Calculated properties

1. Ga1 S1 (P4₂/m, No. 84): r2SCAN+rVV10, without spin-orbit coupling, at 300 K electron effective mass for density of states calculations 1.98 m0, valence-band DOS effective mass 5.74 m0
2. 8H-SiC: r2SCAN electron effective mass for density of states calculations 0.88 m0, valence-band DOS effective mass 2.40 m0, minimum energy separation to the next conduction band for states near the CBM 0.08 eV, electron effective mass in the lightest direction 0.34 m0, m*e along the heaviest axis 0.62 m0, abs(Ec↑ − Ec↓) 0.00 eV; vs experiment: SiC (α, P63mc): electron mass 0.6 m_e (averaged effective mass)
3. alpha-As₄S₄: r2SCAN electron effective mass for density of states calculations 1.50 m0, valence-band DOS effective mass 1.87 m0, minimum energy separation to the next conduction band for states near the CBM 0.14 eV, electron effective mass in the lightest direction 0.57 m0, m*e along the heaviest axis 2.15 m0, abs(Ec↑ − Ec↓) 0.00 eV
4. α-BiB₃O₆: a calculation of effective masses (r2SCAN on HSE06's structure, without spin-orbit coupling) electron effective mass for density of states calculations 0.98 m0, valence-band DOS effective mass 4.17 m0, mean hole effective mass mh* 2.10 m0, minimum energy separation to the next conduction band for states near the CBM 1.55 eV, electron effective mass in the lightest direction 0.71 m0, m*e along the heaviest axis 1.36 m0